DFT results

O-precovered Mo(110) (θ = 0.5 ML, threefold hollows, 2×1 structure), tricarbonyl(trimethylenemethane)ruthenium adsorbed on a full inhibitor layer of (dimethylamino)trimethylsilane (bound by SiMe3(NMe2) → SiC3H9* + C2H6N*; 1.1 per nm²), less one molecule per cell,, surface cell area 1.82 nm² by rev-vdW-DF2//r2SCAN+rVV10 (remark: not checked against measurements) => molecular ΔE_ads (negative for binding) -0.65 eV
bare W(110), reaction Hf(NEtMe)4 → Hf(NEtMe)3* + NEtMe* (Hf(NEtMe)4 = tetrakis(ethylmethylamido)hafnium) at a full inhibitor layer of aniline (bound by aniline → C6H6N* + ½ H2; 2.7 per nm²), 1.48 nm² cell by r2SCAN+rVV10 (remark: not checked against measurements; from a constrained structure, not a true saddle; the inhibitors move aside, over an unknown barrier) => ΔETS (vs. separated reactants) 2.61 eV, ΔE‡ (from the adsorbed state) 3.65 eV, shift of the transition-state energy by the inhibitor, inhibited less uninhibited surface, each at its best site 5.88 eV
clean (0001) surface of ruthenium, reaction Si(OH)(OtBu)3 → Si(OH)(OtBu)2* + OtBu* (Si(OH)(OtBu)3 = tris(tert-butoxy)(hydroxy)silane) at a full inhibitor layer of butanethiol (bound by BuSH → C4H9S* + ½ H2; 5.7 per nm²), less one molecule per cell,, 1.57 nm² surface unit cell, gas-phase pressure of 10 Pa by transition-state theory on r2SCAN+rVV10 (remark: not checked against measurements; from a constrained structure, not a true saddle; with estimated vibrations) => log10 of the attempt frequency for reaction from the adsorbed state in s⁻¹ at 250 °C 11.7, log10 k_fwd (k_fwd in s⁻¹, adsorbed reactant) at 250 °C -58.7
amorphous TiO2 surface of 4.1 OH/nm² carrying the O-MoOCl3* product of the MoOCl4 step O-H* + MoOCl4 → O-MoOCl3* + HCl, H2 adsorbed, surface cell area 1.46 nm² by transition-state theory on optB88-vdW//r2SCAN+rVV10 (remark: not checked against measurements; one patch of a glass that a learned potential made) => log10 of the rate coefficient for molecular desorption in s⁻¹ at 150 °C 12.6, log10 of the rate coefficient for molecular desorption in s⁻¹ at 250 °C 12.6, log10 of the rate coefficient for molecular desorption in s⁻¹ at 350 °C 12.5, log10 of the rate coefficient for molecular desorption in s⁻¹ at 450 °C 12.5
clean (100)-oriented TiN surface, Mo(CO)6 adsorbed on a full inhibitor layer of methanethiol (bound by MeSH → CH3S* + ½ H2; 6.2 per nm²), less one molecule per cell,, surface cell area 1.78 nm² by rev-vdW-DF2//r2SCAN+rVV10 (remark: not checked against measurements) => molecular ΔE_ads (negative for binding) -0.31 eV
clean (111) surface of rhodium, reaction Hf(NMe2)4 → C8H23HfN4* + H* (by C-H scission; Hf(NMe2)4 = tetrakis(dimethylamido)hafnium) at a full inhibitor layer of aniline (bound by aniline → C6H6N* + ½ H2; 3.0 per nm²), 0.99 nm² surface unit cell, gas-phase pressure of 10 Pa by transition-state theory on r2SCAN+rVV10 (remark: not checked against measurements; r2SCAN+rVV10's magnetism here may be an artefact; with estimated vibrations) => log10 of the attempt frequency for reaction from the adsorbed state in s⁻¹ at 250 °C 8.5, log10 k_fwd (k_fwd in s⁻¹, adsorbed reactant) at 250 °C -0.2
dimerized (100) face of Si0.5Ge0.5 (2×1 reconstruction, every dimer atom singly Cl-terminated), reaction SiH3Cl → SiH3* + Cl* (opening one of the surface's Si-Ge bonds), surface cell area 1.22 nm² by optB88-vdW//r2SCAN+rVV10 (remark: not checked against measurements; one random arrangement of the alloy) => reaction energy to the adsorbed products, relative to the separated reactants 0.92 eV
clean (111) surface of copper, bis(cyclopentadienyl)dimethylhafnium adsorbed on a full inhibitor layer of butanethiol (bound by BuSH → C4H9S* + ½ H2; 6.1 per nm²), 1.48 nm² surface unit cell, gas-phase pressure of 10 Pa by transition-state theory on rev-vdW-DF2//r2SCAN+rVV10 (remark: not checked against measurements; with estimated vibrations) => log10 of the equilibrium site occupancy (fraction of sites) by the intact molecule at 250 °C, neglecting reactions -10.8
pristine amorphous HfO2, bis(ethylcyclopentadienyl)ruthenium adsorbed on a full inhibitor layer of aniline (bound by aniline → C6H6N* + H*; 1.7 per nm²), surface cell area 1.19 nm² by rev-vdW-DF2//r2SCAN+rVV10 (remark: not checked against measurements; crowded by its periodic images; one patch of a glass that a learned potential made) => molecular ΔE_ads (negative for binding) -0.83 eV
Si(100)-(2×1), with one NH2 and one H on each dimer, and every NH2 on the same side of the row, MoCl5 adsorbed, 1.18 nm² cell, gas at 10 Pa by transition-state theory on optB88-vdW//r2SCAN+rVV10 (remark: not checked against measurements; includes a rearrangement of the surface; the adsorbed molecule has a nearly broken bond) => log10 of the equilibrium site occupancy (fraction of sites) by the intact molecule at 250 °C, neglecting reactions 0.0
amorphous MoO3 with 4.1 OH per nm² (a model of molybdenum's native oxide), HfCl4 adsorbed on a full inhibitor layer of pyridine (bound by pyridine → C5H4N* + H*; 2.0 per nm²), less one molecule per cell,, 1.46 nm² cell by rev-vdW-DF2//r2SCAN+rVV10 (remark: not checked against measurements; a better pose may have been missed; one patch of a glass that a learned potential made) => molecular ΔE_ads (negative for binding) -1.53 eV
4H-SiC(0001) surface with each outermost Si atom capped by a single H, reaction Si-H* + Hf(MeCp)2Me(OMe) → Si-Me* + HfH(MeCp)2(OMe) (Hf(MeCp)2Me(OMe) = methoxo(methyl)bis(methylcyclopentadienyl)hafnium), surface cell area 0.98 nm² by optB88-vdW//r2SCAN+rVV10 (remark: r2SCAN+rVV10 missed its lab check on barriers; a lower path may exist; on the hexagonally stacked one of this polytype's two terraces) => ΔE‡ (from the adsorbed state) 2.57 eV, ΔETS (vs. separated reactants) 1.72 eV